DFT results

Q: What does RPBE//r2SCAN+rVV10 give for the etch step (*O)2SiF2 + CF4(g) → (*O)SiF3 + *OCF3 (CF4 breaking the Si-O back bond) on amorphous SiO2 surface with 4.1 fluorine atoms per square nanometer (reacting Si: initial d(Si-F) = 1.56, 1.58 Å, d(Si-O) = 1.60, 1.61 Å, 1.61 Å bond broken, 1.45 nm² supercell) (remark: r2SCAN+rVV10 missed its lab check on barriers; one patch of a glass that a learned potential made; one site of one small amorphous model; the surface is metastable, as it has a lower form)?
A: The activation energy from the adsorbed state is 3.24 eV, the ΔETS vs. isolated reactants is 3.51 eV, the backward barrier is 3.01 eV and the overall energy barrier (largest rise from any state to a later one) is 3.51 eV.

Task: estimate the r2SCAN+rVV10 result for the etch step H(g) → H (on its neighbour Si), with none of the surface's bonds parted (the first reaction of H• near the Si-Si back bond of (*Si)3SiCl) on Si(111) whose top-layer Si atoms each carry one Cl (simulation cell with a 1.15 nm² cross-section parallel to the surface) (remark: this method missed its lab check on barriers; another bond may react more easily; semilocal DFT tends to lower or remove radicals' barriers; the saddle may be that of another motion).
Answer: activation energy from the adsorbed state 0.19 eV, ΔETS (relative to the separated reactants) 0.13 eV, barrier height for the reverse reaction 0.55 eV and overall barrier (largest rise from any state to a later one) 0.19 eV